DFT results

trigonal Cd$_{2}$MgSTe$_{2}$ [P3m1, trigonal] by PBEsol+SOC => Debye temperature derived from elastic moduli 184.5 K
tetragonal IrZr$_{2}$ [I4/mcm, tetragonal], sheared by +3% between the [100] and [001] axes by r²SCAN => mean density of states in a window of roughly ±0.2 eV centred on E$_{F}$ 0.989 states/eV per atom, E(ε) − E(0) 2.437 meV per atom, shear stress 1.245 GPa
BaCuP [P63/mmc] by WC => calculated bandgap energy 0.0 eV
cubic AlSc$_{2}$Mg [Fm$\bar{3}$m, cubic] by CHGNet 0.3.0 (machine-learned potential) => average volume per atom 21 Å³ per atom
trigonal SnCdPbSe$_{3}$ [P3m1, trigonal] by r²SCAN => formation energy -0.6 eV atom⁻¹
rhombohedral IrV$_{3}$Zr$_{2}$ [R$\bar{3}$m, rhombohedral] by r²SCAN => mean density of states in a window of roughly ±0.2 eV centred on E$_{F}$ 0.535 states/eV per atom
trigonal WZr$_{4}$HfN$_{6}$ [P3m1, trigonal] by r²SCAN (remark: doubtful) => electrical resistivity at 300 K 92 uOhm cm
In5Sn [Cmmm] by BEEF-vdW => formation energy 0.0 eV atom⁻¹
tetragonal Pd$_{2}$VLi [P4/mmm, tetragonal] by mBEEF => mean density of states in a window of roughly ±0.2 eV centred on E$_{F}$ 0.782 states/eV per atom, ⟨v$_{F}$⟩ 3.864 10⁵ m/s
ZrAg5 [P4/mmm] by HISS => mean density of states in a window of roughly ±0.2 eV centred on E$_{F}$ 0.453 states/eV per atom
trigonal Zn$_{3}$HgCd$_{2}$Te$_{6}$ [P3m1, trigonal] by Stillinger-Weber (force field) => Hill shear modulus 19.31 GPa, polycrystalline Young's modulus (Hill) 51.11 GPa, c$_{11}$ 81.37 GPa, c$_{12}$ 37.64 GPa, c$_{13}$ 31.54 GPa, c$_{33}$ 72.62 GPa
alpha-PbO2-type GeO$_{2}$ by LAK => calculated bandgap energy 3.0 eV; vs measured: GeO2 (rutile, P42/mnm): band gap = 4.68 eV
orthorhombic Ag$_{5}$Pd [Cmmm, orthorhombic] by HSE => calculated bandgap energy 0.0 eV
cubic IrSnNb$_{6}$ [Pm$\bar{3}$, cubic] by PET-OMAD-S (machine-learned potential) (remark: doubtful: the cell and its end members may not have kept one structure) => mixing enthalpy with respect to Pm$\bar{3}$n Nb$_{3}$Ir and Pm$\bar{3}$n Nb$_{3}$Sn 25.90 meV per atom
orthorhombic Al$_{2}$BaTe$_{2}$Se$_{2}$ [Pnc2, orthorhombic] by r²SCAN => min. optical phonon freq. at Γ (imag. as negative) 29.93 cm⁻¹, one-third of the trace of the high-frequency dielectric tensor 5.297, polarization-averaged long-wavelength refractive index 2.301
rhombohedral ZnCd$_{3}$S$_{4}$ [R3m, rhombohedral] by PET-MAD-S 1.6+D3(BJ) (machine-learned potential) => average volume per atom 23 Å³ per atom